| crystal | system | functional | remark | result |
|---|---|---|---|---|
| film of I4/mcm CuAl2(110) on R-3 ZnSnF6(01-12) | - | r2SCAN+rVV10 | - | d_min (film–substrate) 1.73 Å; interfacial dipole energy -1.58 eV |
| interfacial O interstitial, TiGe2(010) on Ge(001) | 1.24×10¹⁴ cm⁻² | r²SCAN | another sort of site lies lower; the contact is strongly strained; an idealized interface; this method failed its lab check | interfacial segregation energy (Ge bulk reference) -2.18 eV; energy of segregation to the interface from within TiGe2 -1.91 eV; relative solute energy in bulk TiGe2 (solute in bulk Ge taken as zero) -0.27 eV |
| Pd2Si on InAlAs2(001) | - | r2SCAN with HSE06 band edges | this method failed a lab check: a barrier's change between two contacts on one III–V crystal; this method failed a lab check: a barrier's change between two nitrides or other such compounds on Si or Ge | Schottky barrier to the conduction band 0.58 eV; Schottky barrier to the valence band 0.78 eV |
| Mg2Y/AlN(10-10) interface | - | r²SCAN | - | interfacial energy 1.32 J/m² |
| film of I4/mmm ZrH2(101) on R3m GeTe(11-20) | - | r2SCAN+rVV10 | - | d_min (film–substrate) 2.38 Å; interfacial dipole energy -0.91 eV |
| amorphous Sc2O3 on Ga2AsP | - | dielectric-dependent PBE0 | a learned potential made the glass; this method failed its lab check | computed insulator band gap 5.777 eV |
| film of Fm-3m LaTe(100) on I41/amd HfSiO4(110) | - | r2SCAN+rVV10 | this method failed a lab check: work of separation | separation work 0.67 J/m² |
| Nb-terminated NbB2(0001) covered by In(101) | - | r2SCAN+rVV10 | - | ideal work of separation (W_sep) 3.31 J/m²; work of adhesion (limited to the metal's work of cohesion) 1.03 J/m²; equilibrium wetting angle θeq 0 degrees; interfacial distance 2.39 Å |
| amorphous Al0.5Ti0.5O1.27N0.32 on GaN | - | r2SCAN with hybrid band edges | a learned potential made the glass | valence band discontinuity (barrier for holes) 0.341 eV |
| I4/m Nb21S8(100)/Cmcm YBO3(100) | - | r2SCAN+rVV10 with HSE06 band edges | this method failed a lab check: a barrier's change between two metals on one substrate | Schottky barrier to the conduction band 2.66 eV; Schottky barrier to the valence band 4.46 eV |
| SrVO3(110) covered by Sb(0001) | - | r2SCAN+rVV10 | - | ideal work of separation (W_sep) 0.40 J/m²; work of adhesion (limited to the metal's work of cohesion) 0.40 J/m²; interfacial distance 2.46 Å |
| P-4m2 Si3Ge(112) [diamond structure (110)] on F-43m BeTe(110) | - | r2SCAN+rVV10 with dielectric-dependent hybrid r2SCAN band edges | not checked against measurements | Ev(Si3Ge) - Ev(BeTe) 0.72 eV; Ec(Si3Ge) - Ec(BeTe) -1.21 eV |
| film of P-6m2 WC(10-10) on Im-3 IrP3(100) | - | r2SCAN+rVV10 | - | d_min (film–substrate) 1.75 Å; interfacial dipole energy 0.35 eV |
| In0.1875Al0.25Ga0.5625As/In0.5625Al0.125Ga0.3125P heterojunction (substrate: GaAs(001)) | - | HSE06+SOC | - | Ec(In0.5625Al0.125Ga0.3125P) - Ec(In0.1875Al0.25Ga0.5625As) 0.116 eV; Ev(In0.1875Al0.25Ga0.5625As) - Ev(In0.5625Al0.125Ga0.3125P) 0.455 eV; computed band gap Eg of In0.1875Al0.25Ga0.5625As 1.429 eV; computed band gap Eg of In0.5625Al0.125Ga0.3125P 2.000 eV |
| Ti5Si3(10−10) covered by In(101) | - | r2SCAN+rVV10 | - | ideal work of separation (W_sep) 1.82 J/m²; work of adhesion (limited to the metal's work of cohesion) 1.03 J/m²; equilibrium wetting angle θeq 0 degrees; interfacial distance 2.05 Å |
| Ge/Si0.46875Ge0.40625Sn0.125 heterojunction (substrate: Si0.25Ge0.75(001)) | - | HSE06+SOC | - | Ec(Si0.46875Ge0.40625Sn0.125) - Ec(Ge) -0.141 eV; Ev(Ge) - Ev(Si0.46875Ge0.40625Sn0.125) 0.193 eV; computed band gap Eg of Ge 0.704 eV; computed band gap Eg of Si0.46875Ge0.40625Sn0.125 0.756 eV |
| film of Pnma Sb2S3(101) on Fm-3m LiF(100) | - | r2SCAN+rVV10 | - | separation work 0.17 J/m²; d_min (film–substrate) 2.71 Å; interfacial dipole energy 0.29 eV |
| film of R-3m BaGeF6(10-10) on I-42m Zr3GeO8(001) | - | r2SCAN+rVV10 | - | separation work 0.59 J/m²; d_min (film–substrate) 2.38 Å; interfacial dipole energy -0.49 eV |
| film of R-3c GaF3(01-12) on C2/c Ta2O5(111) | - | r2SCAN+rVV10 | - | separation work 1.11 J/m²; d_min (film–substrate) 1.83 Å; interfacial dipole energy 1.76 eV |
| Mo0.5W0.5Te2 on HfS2 | - | HSE06 with r2SCAN's spin-orbit shift | unreliable, as it has next to no gap | computed band gap Eg of HfS2 2.007 eV; computed band gap Eg of Mo0.5W0.5Te2 1.286 eV |
| film of I4/mcm Mo5Si3(110) on P42/mnm TiO2(100) | - | r2SCAN+rVV10 | this method failed a lab check: work of separation | separation work 1.50 J/m² |
| a-SiO2 covered by Fe3Ir | - | r2SCAN with HSE06 band edges | a learned potential made the glass; doubtful | Schottky barrier to the valence band 4.876 eV |
| F-43m BAs(110) on Pn-3m SiC2N4(110) | - | r2SCAN+rVV10 | - | separation work 0.76 J/m²; d_min (film–substrate) 1.45 Å; interfacial dipole energy 0.34 eV |
| CuS/Si(111) interface | - | r²SCAN | - | interfacial energy -0.47 J/m² |